Simulation summary

At the DFT (PBE) level, BaNi2Ge2 (space group I4/mmm) shows a heat of formation of -0.47 eV/atom.

At the DFT (PBE) level, trigonal Na<sub>2</sub>ThP<sub>2</sub> (space group P-3m1) shows a heat of formation of -0.88 eV/atom.